Computed values

We ran r2SCAN+rVV10//rev-vdW-DF2 on PH₃* on Al/Cu-terminated η2-CuAl(001), Miller indices in the b < c < a setting (remark: the same calculation in rev-vdW-DF2 missed its lab check) and found that its adsorption energy (negative if bound) is -0.75 eV.
When an isolated Ir adatom on Ag(111) under 3% biaxial tensile strain is calculated with RPBE (remark: the same calculation in r2SCAN+rVV10 missed its lab check on metal adatoms; functionals disagree on its spin), the adsorption energy from the free atom (negative if bound) is -2.775 eV.
When Ru_2 on the (101) surface of α-cristobalite SiO₂ bearing 4.9 Cl atoms per nm² (lowest-energy structure lying parallel to the surface) is calculated with r2SCAN+rVV10 (remark: the flat form may be barely stable, or a saddle; its magnetic state differs between methods), the shortest Ru-Ru distance within the cluster is 2.15 Å, the shortest distance to a surface Cl atom is 2.39 Å, the net Bader charge on the cluster is 0.07 e, the net Hirshfeld spin moment on the cluster is 3.9 μB and the adhesion energy against the free cluster frozen in this shape (positive if bound) is 0.79 eV.
When an O atom (bonded to 3 In; 2.92 Å from the defect) at an O vacancy (charge +2; the missing O was bonded to 3 In and 1 Zn; nearest metals Zn at 2.1 Å, In at 2.5 Å, In at 2.6 Å, In at 2.8 Å and Zn at 3.1 Å) in amorphous In-Ga-Zn oxide (In:Ga:Zn = 5:1:3) is calculated with LAK on r2SCAN geometries (remark: such values missed their lab check; a learned potential made the glass; includes a lasting rearrangement of the glass), the quadrupole coupling C_Q of ¹⁷O is 4.25 MHz.
When a substitutional Ca impurity at the Al site adjacent to the Cu interstitial in α-aluminium oxide (charge 0, atom: Cu with 6 O at 2.01 to 2.13 Å and 2 Al at 2.17 to 2.29 Å, part of the defect) is calculated with r²SCAN, the Bader charge of Cu (ground state) is 0.54 e.
We ran collision-limit rate theory on r2SCAN-D4//ωB97X-D3(BJ) on the gas-phase reaction between Ta(CH₃)₃Cl₂ and SiCl₂ yielding the insertion product Ta(SiCl₃)(CH₃)₃Cl (remark: the same calculation in ωB97M-V missed its lab check on rates; no saddle was found, and the real rate may be far lower; may be far slower at low pressure) and found that its log10 of an upper bound on the rate constant in cm³ molecule⁻¹ s⁻¹ (100 °C, high-pressure limit) is -9.6, its log10 of an upper bound on the rate constant in cm³ molecule⁻¹ s⁻¹ (200 °C, high-pressure limit) is -9.5, its log10 of an upper bound on the rate constant in cm³ molecule⁻¹ s⁻¹ (300 °C, high-pressure limit) is -9.5 and its log10 of an upper bound on the rate constant in cm³ molecule⁻¹ s⁻¹ (400 °C, high-pressure limit) is -9.5.
When an O vacancy with one H inside, in amorphous InSiO (cation ratio In:Si = 14:1) (EF = CBM, chemical-potential references ½O₂, ½H₂) is calculated with HSE (remark: a learned potential made the glass; not checked against measurements; some of its traps are shallow in r2SCAN, and may ionise in a larger cell; at some sites another trap is over 1 eV lower), the standard deviation over sites of the formation energy (charge -1) is 1.07 eV.
When a substitutional P impurity at the Ge site adjacent to the O interstitial in zinc-blende SiGe (#216) (an ordered alloy, charge -1, C2v symmetry, local vibrational mode: the 3rd highest of 8) is calculated with RPBE at r2SCAN's lattice, the harmonic wavenumber (64-site cell, one k-point) is 460 cm-1.
When aqueous [GeF(H2O)2]⁺ (trigonal pyramidal, singlet) is calculated with ωB97M-V/SMD//B3LYP-D4 with no outer waters, the intrinsic atomic orbital charge on Ge is 1.10 e, the intrinsic atomic orbital charge on the F ligand is -0.60 e, the mean intrinsic atomic orbital charge per water ligand is 0.25 e and the intrinsic atomic orbital charge on the most positive H is 0.454 e.
We ran RPBE//r2SCAN+rVV10 on the reaction 1/2 I2(g) → I(surface) on bare Ru(0001) following iodine adsorption, 5.3 × 10¹⁴ cm⁻² I added (in-plane supercell area: 0.76 nm2) (remark: r2SCAN+rVV10 missed its lab check) and found that its mean reaction energy (from zero up to this coverage) is -1.83 eV and its mean reaction energy (from 4.0 per nm² up to this coverage) is -1.77 eV.
We ran r2SCAN+rVV10 on one Sc adatom on free-standing monolayer h-BN carrying a single Stone-Wales defect (initial adsorption site, atom arriving from below) (remark: this method missed its lab check) and found that its height above the sheet's mid-plane is -1.80 Å.
We ran r2SCAN+rVV10 on a polar orthorhombic Hf₀.₅Zr₀.₅O₂(111) thin film (space group Pca2_1) with rhodium (111) top and bottom electrodes shorted together (6 cation planes thick, ordered alloy, fcc Rh strained to fit the film, abrupt single-domain model, polarization counted from cubic fluorite, with 1/2 F added for each outermost cation at its top interface, polarized toward the top interface) (remark: not checked against measurements; rough, as the potential in the film isn't linear; the film became distorted at an interface) and found that its out-of-plane electric field in the film (negative if it opposes the polarization) is 1.8 MV/cm.